Calculated properties

crystal & symmetry & system & method & remark & isotropic hyperfine parameter a for ²⁷Al [MHz] & axial part b of the aluminum-27 hyperfine interaction (A∥ = A$_{iso}$ + 2b) [MHz] \\
\hline
α-alumina & R-3c & O vacancy (VO), charge -1, spin 1/2, about C1 symmetry, nucleus: Al with 5 O at 1.83 to 2.05 Å, 3.61 Å from the atom with the most spin & PBEsol on HSE06 geometries & this charge is never the stable one; the isotropic part lacks core polarization & 523 & 19.6 \\
wurtzite aluminum nitride & P6$_{3}$mc & As-for-N substitution (AsN), charge +1, spin 1/2, about C3v symmetry, nucleus: Al with 3 N at 1.85 to 1.88 Å and 1 As at 2.27 Å, 2.27 Å from the atom with the most spin, mean of 3 alike & PBEsol on HSE06 geometries & the isotropic part lacks core polarization & -7.86 & 1.63 \\